{"compound": "InGaAs₂", "system": "recoil event initiated on the arsenic sublattice, CuAu-ordered ZB, first shell 2 Ga and 2 In, 144 atoms per supercell, 0 K, recoil direction [1 -0.03 0.14], 47° off the closest bond, b = 1.8 Å from the Ga atom 4.5 Å downstream, single run, ER = 11.9 eV", "method": "PBEsol on r2SCAN geometries", "remark": "not checked against measurements", "highest potential energy of any trajectory frame, referenced to the ideal crystal [eV]": 8.24}